Calculations on C2H10AlN (space group P21/c) with r2SCAN+rVV10 yield an absolute value of eQV_zz/h at the aluminum nucleus of 13.0 MHz and a highest Al NQR frequency of 3.57 MHz.
With r²SCAN, we obtain for ScZr2NiAg2Al3 (space group Amm2) an absolute value of eQV_zz/h at the zirconium nucleus of 18.2 MHz, a highest Zr NQR frequency of 5.29 MHz, an electric field gradient (EFG) Vzz at nickel nuclei of -2.31 ×10²¹ V/m², a (Vxx − Vyy)/Vzz at the Ni site of 0.51, an absolute value of eQV_zz/h at the nickel nucleus of 9.03 MHz and a highest Ni NQR frequency of 4.71 MHz.